Simulation summary

[r2SCAN meta-GGA] monoclinic hafnia, niobium–hydrogen defect pair (Nb_Hf–Hᵢ), charge 0, C1 symmetry, local vibrational mode: the 2nd highest of 3: proportion of the vibrational mode's kinetic energy localised on the hydrogen of the defect = 0.95, fractional contribution to the kinetic energy of the mode from one oxygen atom located 2.11 Å from the defect hydrogen = 0.03
[r2SCAN meta-GGA] zinc-blende SiGe, hydrogen–oxygen defect pair (Hᵢ–Oᵢ), an ordered alloy, charge +1, C1 symmetry, local vibrational mode: the 3rd highest of 5 found about its light atoms (remark: further local modes may be missing): proportion of the vibrational mode's kinetic energy localised on the oxygen of the defect = 0.72, squared amplitude of the normalized mass-weighted eigenvector on a Si atom 1.72 Å from the defect O = 0.24, proportion of the vibrational mode's kinetic energy localised on the hydrogen of the defect = 0.04, tilt of the defect O atom's oscillation direction away from ⟨111⟩ = 10 °
[r2SCAN meta-GGA] α-Al2O3 (R-3c), C on O's site next to Ca on Al's site, charge +1, C1 symmetry, local vibrational mode: the highest of 2: proportion of the vibrational mode's kinetic energy localised on the carbon of the defect = 0.71, fractional contribution to the kinetic energy of the mode from one oxygen atom located 1.50 Å from the defect carbon = 0.08, fractional contribution to the kinetic energy of the mode from one aluminum atom located 1.93 Å from the defect carbon = 0.06, fractional contribution to the kinetic energy of the mode from one aluminum atom located 1.92 Å from the defect carbon = 0.06, fractional contribution to the kinetic energy of the mode from one oxygen atom located 1.56 Å from the defect carbon = 0.04, angle between the c axis and the displacement of the defect C atom = 25 °
[r2SCAN meta-GGA] α-quartz silicon dioxide (P3₂21), aluminum–carbon defect pair (Al_Si–C_Si), charge -1, C1 symmetry, local vibrational mode: the 5th highest of 5, in a phonon gap: proportion of the vibrational mode's kinetic energy localised on the carbon of the defect = 0.65, fractional contribution to the kinetic energy of the mode from one oxygen atom located 1.43 Å from the defect carbon = 0.07, fractional contribution to the kinetic energy of the mode from one oxygen atom located 1.41 Å from the defect carbon = 0.07, kinetic energy fraction of the mode localized on a Si atom near the defect = 0.03, fractional contribution to the kinetic energy of the mode from one oxygen atom located 1.32 Å from the defect carbon = 0.02, fractional contribution to the kinetic energy of the mode from one oxygen atom located 1.42 Å from the defect carbon = 0.02
[r2SCAN meta-GGA] wurtzite GaN (P63mc), interstitial F next to interstitial H, charge 0, Cs symmetry, local vibrational mode: the highest of 8, mainly a stretch of N-H: proportion of the vibrational mode's kinetic energy localised on the hydrogen of the defect = 0.94, fractional contribution to the kinetic energy of the mode from one nitrogen atom located 1.01 Å from the defect hydrogen = 0.06, angle between the c axis and the displacement of the defect H atom = 5 °
[r2SCAN meta-GGA] diamond cubic Si (Fd-3m), Al on Si's site next to interstitial C, charge 0, C2v symmetry, local vibrational mode: the highest of 3: proportion of the vibrational mode's kinetic energy localised on the carbon of the defect = 0.83, squared amplitude of the normalised mass-weighted eigenvector on a Si atom 1.81 Å from the defect C, larger of 2 such values = 0.09, fraction of the mode's kinetic energy on a Si atom 1.81 Å from the defect's C atom (smaller fraction of 2 such atoms) = 0.09, tilt of the defect C atom's oscillation direction away from ⟨110⟩ = 0 °
[r2SCAN meta-GGA] 4H-SiC (P63mc), C on Si's site next to interstitial C, 4H polytype, charge +2, Cs symmetry, local vibrational mode: the 3rd highest of 5: fractional contribution of one of the defect's two carbon atoms to the kinetic energy of the mode = 0.56, fraction of the mode's kinetic energy on one C atom 1.47 Å from the defect C (larger fraction of 2 such atoms) = 0.21, fraction of the mode's kinetic energy on a C atom 1.47 Å from the defect C (smaller fraction of 2 such atoms) = 0.19, angle between the c axis and the displacement of one of the two C atoms in the defect = 35 °
[r2SCAN meta-GGA] β-Si3N4 (P63/m), C on Si's site next to Ti on Si's site, charge 0, Cs symmetry, local vibrational mode: the highest of 2, in a phonon gap (remark: may lie within the host's longitudinal optical band): kinetic energy fraction of the mode localized on a Si atom near the defect = 0.02
[r2SCAN meta-GGA] 2H-tungsten disulphide, carbon–hydrogen defect pair (C_S–Hᵢ), 2H polytype, at the measured lattice, charge -1, C3v symmetry, local vibrational mode: the 3rd highest of 4: proportion of the vibrational mode's kinetic energy localised on the carbon of the defect = 0.87, proportion of the vibrational mode's kinetic energy localised on the hydrogen of the defect = 0.08, angle between the c axis and the displacement of the defect C atom = 0 °
[r2SCAN meta-GGA] HZO (Pc), hydrogen–oxygen defect pair (Hᵢ–Oᵢ), polar orthorhombic phase, Hf and Zr in alternate (001) planes, charge -3, C1 symmetry, local vibrational mode: the highest of 4: proportion of the vibrational mode's kinetic energy localised on the hydrogen of the defect = 0.98
[r2SCAN meta-GGA] diamond-cubic germanium (Fd3̄m), boron–tin defect pair (B_Ge–Sn_Ge), at the measured lattice, charge -1, C3v symmetry, local vibrational mode: the 2nd highest of 2, mainly a stretch of Sn-B: proportion of the vibrational mode's kinetic energy localised on the boron of the defect = 0.95, squared amplitude of the normalized mass-weighted eigenvector on a Sn atom 2.30 Å from the defect B = 0.03, tilt of the defect B atom's oscillation direction away from ⟨111⟩ = 0 °
[r2SCAN meta-GGA] carbon (Fd3̄m), boron at an interstitial site (Bᵢ), charge +1, Cs but nearly C2v symmetry, local vibrational mode: the highest of 2, mainly a stretch of C-B (remark: the structure may be metastable in r2SCAN): proportion of the vibrational mode's kinetic energy localised on the boron of the defect = 0.51, squared amplitude of the normalized mass-weighted eigenvector on a C atom 1.32 Å from the defect B = 0.47, tilt of the defect B atom's oscillation direction away from ⟨100⟩ = 10 °